Simulation summary

Task: estimate the hybrid DFT (HSE06) result for C on O's site next to Sc on Hf's site in HfZrO4 (space group Pc) (polar orthorhombic phase, Hf and Zr in alternate (001) planes, charge +2, spin 1/2, on the O site with 1 Hf and 2 Zr at a mean 2.11 Å, about C1 symmetry, nucleus: Sc with 6 O at 2.04 to 2.17 Å and 1 C at 2.26 Å, part of the defect, 2.26 Å from the atom with the most spin) (remark: transition-metal guests' couplings missed their lab check).
Answer: A(⁴⁵Sc) principal value of smallest magnitude 0.44 MHz, principal ⁴⁵Sc hyperfine coupling constant (second largest in magnitude) -5.79 MHz, scandium-45 principal hyperfine parameter of greatest magnitude 37.2 MHz and core-polarisation contribution to A_iso(⁴⁵Sc) -11.9 MHz